Task: estimate the r²SCAN + SOC result for L12 Pt$_{3}$Ag (remark: not checked against measurements).
Answer: S$_{F}$, summed over both spins 40.4 Å⁻², v$_{F}$ (Fermi-surface average) 4.71 ×10⁵ m/s and N(E$_{F}$) 0.934 states/(eV atom)

Task: estimate the HSE06 result for Al$_{4}$Ca in I4/mmm, tetragonal (remark: not checked against measurements).
Answer: S$_{F}$, summed over both spins 15.9 Å⁻², v$_{F}$ (Fermi-surface average) 9.50 ×10⁵ m/s and N(E$_{F}$) 0.247 states/(eV atom)

Task: estimate the r²SCAN + SOC result for Heusler Pd$_{2}$ZrAl (remark: not checked against measurements; the lattice has imaginary phonons at 295 K in one or more functionals).
Answer: S$_{F}$, summed over both spins 27.1 Å⁻², v$_{F}$ (Fermi-surface average) 4.84 ×10⁵ m/s and N(E$_{F}$) 0.636 states/(eV atom)

Task: estimate the TASK result for CaCu$_{2}$Si$_{2}$ in I4/mmm, tetragonal (remark: not checked against measurements).
Answer: S$_{F}$, summed over both spins 24.6 Å⁻², v$_{F}$ (Fermi-surface average) 9.31 ×10⁵ m/s and N(E$_{F}$) 0.270 states/(eV atom)

Q: What does LAK give for SrPd$_{5}$ in P6/mmm, hexagonal (remark: not checked against measurements)?
A: The S$_{F}$, summed over both spins is 28.6 Å⁻², the v$_{F}$ (Fermi-surface average) is 4.60 ×10⁵ m/s and the N(E$_{F}$) is 0.880 states/(eV atom).

Q: What does PBEsol give for LuNiC2 in Amm2 (remark: not checked against measurements; the lattice has imaginary phonons at 295 K in one or more functionals)?
A: The S$_{F}$, summed over both spins is 14.9 Å⁻², the v$_{F}$ (Fermi-surface average) is 4.57 ×10⁵ m/s and the N(E$_{F}$) is 0.248 states/(eV atom).

Q: What does r²SCAN give for C15 Al2Ca in Fd-3m (remark: not checked against measurements)?
A: The S$_{F}$, summed over both spins is 26.1 Å⁻², the v$_{F}$ (Fermi-surface average) is 8.65 ×10⁵ m/s and the N(E$_{F}$) is 0.409 states/(eV atom).

Q: What does LAK give for AgCd in Pm-3m (remark: not checked against measurements; the lattice has imaginary phonons at 295 K in one or more functionals)?
A: The S$_{F}$, summed over both spins is 33.5 Å⁻², the v$_{F}$ (Fermi-surface average) is 16.0 ×10⁵ m/s and the N(E$_{F}$) is 0.246 states/(eV atom).

Q: What does r²SCAN give for YRu2Si2 in I4/mmm (remark: not checked against measurements)?
A: The S$_{F}$, summed over both spins is 22.8 Å⁻², the v$_{F}$ (Fermi-surface average) is 6.00 ×10⁵ m/s and the N(E$_{F}$) is 0.414 states/(eV atom).

Q: What does r²SCAN give for Al$_{6}$Re in Cmcm, orthorhombic (remark: not checked against measurements)?
A: The S$_{F}$, summed over both spins is 10.7 Å⁻², the v$_{F}$ (Fermi-surface average) is 6.07 ×10⁵ m/s and the N(E$_{F}$) is 0.198 states/(eV atom).

Q: What does PBEsol give for half-Heusler MgAuSn in F-43m (remark: not checked against measurements)?
A: The S$_{F}$, summed over both spins is 25.4 Å⁻², the v$_{F}$ (Fermi-surface average) is 10.8 ×10⁵ m/s and the N(E$_{F}$) is 0.339 states/(eV atom).

Task: estimate the RPBE result for L12 NbZn$_{3}$ (remark: not checked against measurements).
Answer: S$_{F}$, summed over both spins 19.9 Å⁻², v$_{F}$ (Fermi-surface average) 5.95 ×10⁵ m/s and N(E$_{F}$) 0.364 states/(eV atom)

Q: What does r²SCAN + SOC give for pentatungsten trisilicide in I4/mcm, tetragonal (remark: not checked against measurements)?
A: The S$_{F}$, summed over both spins is 18.1 Å⁻², the v$_{F}$ (Fermi-surface average) is 3.82 ×10⁵ m/s and the N(E$_{F}$) is 0.477 states/(eV atom).

Task: estimate the TASK result for Cr3Si-type Mo$_{3}$Sn (remark: not checked against measurements).
Answer: S$_{F}$, summed over both spins 31.2 Å⁻², v$_{F}$ (Fermi-surface average) 6.12 ×10⁵ m/s and N(E$_{F}$) 0.534 states/(eV atom)

Q: What does PBEsol give for Ru2Si in Pnma (remark: not checked against measurements)?
A: The S$_{F}$, summed over both spins is 24.6 Å⁻², the v$_{F}$ (Fermi-surface average) is 3.25 ×10⁵ m/s and the N(E$_{F}$) is 0.720 states/(eV atom).

Task: estimate the HSE06 result for theta-CuGa$_{2}$ (remark: not checked against measurements).
Answer: S$_{F}$, summed over both spins 30.4 Å⁻², v$_{F}$ (Fermi-surface average) 14.5 ×10⁵ m/s and N(E$_{F}$) 0.207 states/(eV atom)

Task: estimate the r²SCAN + SOC result for C54 titanium disilicide (a shortest, b intermediate, c longest) (remark: not checked against measurements).
Answer: S$_{F}$, summed over both spins 25.2 Å⁻², v$_{F}$ (Fermi-surface average) 7.02 ×10⁵ m/s and N(E$_{F}$) 0.354 states/(eV atom)

Q: What does LAK give for Pd$_{5}$ZnP in P4/mmm, tetragonal (remark: not checked against measurements)?
A: The S$_{F}$, summed over both spins is 20.0 Å⁻², the v$_{F}$ (Fermi-surface average) is 7.02 ×10⁵ m/s and the N(E$_{F}$) is 0.275 states/(eV atom).

Task: estimate the LAK result for Ni$_{2}$VAl in Fm$\bar{3}$m, cubic (remark: not checked against measurements; the lattice has imaginary phonons at 295 K in one or more functionals).
Answer: S$_{F}$, summed over both spins 27.5 Å⁻², v$_{F}$ (Fermi-surface average) 2.95 ×10⁵ m/s and N(E$_{F}$) 0.711 states/(eV atom)

Task: estimate the LAK result for LiPt$_{7}$ in Fm$\bar{3}$m, cubic (remark: not checked against measurements).
Answer: S$_{F}$, summed over both spins 55.9 Å⁻², v$_{F}$ (Fermi-surface average) 5.43 ×10⁵ m/s and N(E$_{F}$) 1.16 states/(eV atom)

Q: What does r²SCAN + SOC give for YPd in Cmcm (remark: not checked against measurements)?
A: The S$_{F}$, summed over both spins is 24.3 Å⁻², the v$_{F}$ (Fermi-surface average) is 5.75 ×10⁵ m/s and the N(E$_{F}$) is 0.633 states/(eV atom).

Task: estimate the LAK result for scandium monogermanide in Cmcm, orthorhombic (remark: not checked against measurements).
Answer: S$_{F}$, summed over both spins 19.3 Å⁻², v$_{F}$ (Fermi-surface average) 5.43 ×10⁵ m/s and N(E$_{F}$) 0.436 states/(eV atom)

Q: What does r²SCAN give for L10 PdZn in P4/mmm, tetragonal (remark: not checked against measurements)?
A: The S$_{F}$, summed over both spins is 28.0 Å⁻², the v$_{F}$ (Fermi-surface average) is 12.3 ×10⁵ m/s and the N(E$_{F}$) is 0.203 states/(eV atom).

Q: What does TASK give for B2 rhodium aluminide in Pm$\bar{3}$m, cubic (remark: not checked against measurements)?
A: The S$_{F}$, summed over both spins is 18.2 Å⁻², the v$_{F}$ (Fermi-surface average) is 9.48 ×10⁵ m/s and the N(E$_{F}$) is 0.208 states/(eV atom).

Q: What does TASK give for MoPt$_{2}$ in Immm, orthorhombic (remark: not checked against measurements; the lattice has imaginary phonons at 295 K in one or more functionals)?
A: The S$_{F}$, summed over both spins is 36.5 Å⁻², the v$_{F}$ (Fermi-surface average) is 6.62 ×10⁵ m/s and the N(E$_{F}$) is 0.578 states/(eV atom).

Task: estimate the r²SCAN result for LuCd$_{2}$ in P6/mmm, hexagonal (remark: not checked against measurements; the lattice has imaginary phonons at 295 K in one or more functionals).
Answer: S$_{F}$, summed over both spins 29.0 Å⁻², v$_{F}$ (Fermi-surface average) 8.01 ×10⁵ m/s and N(E$_{F}$) 0.576 states/(eV atom)

Q: What does HSE06 give for C14 ScRu$_{2}$ (remark: not checked against measurements; this method has a lower state, which isn't used)?
A: The S$_{F}$, summed over both spins is 27.8 Å⁻², the v$_{F}$ (Fermi-surface average) is 4.24 ×10⁵ m/s and the N(E$_{F}$) is 0.787 states/(eV atom).

Task: estimate the RPBE result for zirconium monophosphide in Fm$\bar{3}$m, cubic (remark: not checked against measurements).
Answer: S$_{F}$, summed over both spins 31.6 Å⁻², v$_{F}$ (Fermi-surface average) 8.10 ×10⁵ m/s and N(E$_{F}$) 0.486 states/(eV atom)

Task: estimate the r²SCAN result for Cu$_{2}$Al$_{3}$ in P$\bar{3}$m1, trigonal (remark: not checked against measurements).
Answer: S$_{F}$, summed over both spins 22.0 Å⁻², v$_{F}$ (Fermi-surface average) 10.9 ×10⁵ m/s and N(E$_{F}$) 0.191 states/(eV atom)

Q: What does HSE06 give for δ-dinickel silicide (remark: not checked against measurements)?
A: The S$_{F}$, summed over both spins is 25.6 Å⁻², the v$_{F}$ (Fermi-surface average) is 6.53 ×10⁵ m/s and the N(E$_{F}$) is 0.346 states/(eV atom).

Q: What does PBEsol give for β-nickel monoaluminide (remark: not checked against measurements)?
A: The S$_{F}$, summed over both spins is 42.2 Å⁻², the v$_{F}$ (Fermi-surface average) is 7.73 ×10⁵ m/s and the N(E$_{F}$) is 0.405 states/(eV atom).

Q: What does TASK give for B2 IrAl (remark: not checked against measurements)?
A: The S$_{F}$, summed over both spins is 12.6 Å⁻², the v$_{F}$ (Fermi-surface average) is 10.1 ×10⁵ m/s and the N(E$_{F}$) is 0.165 states/(eV atom).